Calculated properties

When lithium vanadium fluoride (LiVF3) (space group #148) ((0001)-plane biaxial strain: -4.5%) is calculated with DFT (PBEsol), the unit cell dimension a is 4.605 Å, the c is 15.58 Å, the D_calc is 4.000 g/cm3, the mean nearest-neighbour (NN) spacing is 1.910 Å, the shortest center-to-vertex distance in the Li coordination polyhedron is 1.878 Å and the d_max from Li to its first coordination shell is 2.067 Å.
When ordered Cd0.75Zn0.25Se0.5Te0.5 (space group #156) ([0001] axis strained uniaxially by -3%) is calculated with DFT (PBE), the unit cell dimension a is 4.491 Å, the c is 14.20 Å, the D_calc is 5.463 g/cm3, the mean nearest-neighbour (NN) spacing is 2.664 Å, the shortest center-to-vertex distance in the Zn coordination polyhedron is 2.458 Å and the d_max from Zn to its first coordination shell is 2.659 Å.
We ran DFT (PBE) on ordered Zr0.75Ti0.25O2 (space group #38) ([100] axis strained uniaxially by -1%) and found that its unit cell dimension a is 3.546 Å, its b is 7.172 Å, its c is 10.60 Å, its D_calc is 5.539 g/cm3, its mean nearest-neighbour (NN) spacing is 2.011 Å and its shortest center-to-vertex distance in the O coordination polyhedron is 1.944 Å.
When ordered W0.5Mo0.5Te2 (space group #8) (P = 4 GPa) is calculated with PBE+D3(BJ), the unit cell dimension a is 13.38 Å, the b is 3.454 Å, the c is 5.983 Å, the D_calc is 9.602 g/cm3, the mean nearest-neighbour (NN) spacing is 2.698 Å and the shortest center-to-vertex distance in the Te coordination polyhedron is 2.695 Å.
When LaFeO3 (space group Pm-3m) (at 6 GPa) is calculated with DFT (PBEsol), the unit cell dimension a is 3.770 Å, the D_calc is 7.521 g/cm3, the mean nearest-neighbour (NN) spacing is 2.041 Å, the shortest center-to-vertex distance in the Fe coordination polyhedron is 1.885 Å, the d_max from Fe to its first coordination shell is 1.885 Å and the relative change in volume ΔV/V0 is -2.906 %. In the lab, LaFeO3 (orthorhombic perovskite, Pbnm setting, Pnma) at ambient pressure shows a density of 6.656 g/cm³ (X-ray density).
When Al2Ga2SiO8 (space group #8) is calculated with r2SCAN meta-GGA, the unit cell dimension a is 12.06 Å, the b is 2.901 Å, the c is 9.188 Å, the D_calc is 4.459 g/cm3, the mean nearest-neighbour (NN) spacing is 1.793 Å and the β (conventional cell) is 126.0 °.
When tin copper oxide (Sn5Cu3O8) (space group #99) ((001)-plane biaxial strain: -2.25%) is calculated with rev-vdW-DF2, the unit cell dimension a is 3.748 Å, the c is 18.39 Å, the D_calc is 5.863 g/cm3, the mean nearest-neighbour (NN) spacing is 2.095 Å, the shortest center-to-vertex distance in the O coordination polyhedron is 1.920 Å and the d_max from O to its first coordination shell is 2.237 Å.
When In3Al2P5 (space group R3m) is calculated with DFT (PBE), the unit cell dimension a is 4.081 Å, the c is 50.08 Å, the D_calc is 3.816 g/cm3, the mean nearest-neighbour (NN) spacing is 2.455 Å, the shortest center-to-vertex distance in the In coordination polyhedron is 2.535 Å and the d_max from In to its first coordination shell is 2.585 Å.
When ordered Ga0.75Al0.25P0.75As0.25 (space group #8) ([010] axis strained uniaxially by +3%) is calculated with DFT (PBEsol), the unit cell dimension a is 12.86 Å, the b is 4.007 Å, the c is 6.671 Å, the D_calc is 3.972 g/cm3, the mean nearest-neighbour (NN) spacing is 2.369 Å and the shortest center-to-vertex distance in the Ga coordination polyhedron is 2.349 Å.
We ran DFT (PBE) on Ga3AlAs4 (space group Amm2) (at 6 GPa) and found that its unit cell dimension a is 3.973 Å, its b is 7.938 Å, its c is 11.21 Å, its D_calc is 5.036 g/cm3, its mean nearest-neighbour (NN) spacing is 2.426 Å and its shortest center-to-vertex distance in the Al coordination polyhedron is 2.420 Å.
When SnGe3 (space group R3m) (+0.5% biaxial strain in the (0001) plane) is calculated with DFT (PBEsol), the unit cell dimension a is 4.191 Å, the c is 20.44 Å, the D_calc is 5.393 g/cm3, the mean nearest-neighbour (NN) spacing is 2.512 Å, the shortest center-to-vertex distance in the Ge coordination polyhedron is 2.456 Å and the d_max from Ge to its first coordination shell is 2.649 Å.
We ran DFT (PBEsol) on In8P7As (space group Fmm2) (+2% biaxial strain in the (001) plane) and found that its unit cell dimension a is 8.521 Å, its b is 17.04 Å, its c is 11.54 Å, its D_calc is 4.797 g/cm3, its mean nearest-neighbour (NN) spacing is 2.565 Å and its shortest center-to-vertex distance in the In coordination polyhedron is 2.558 Å.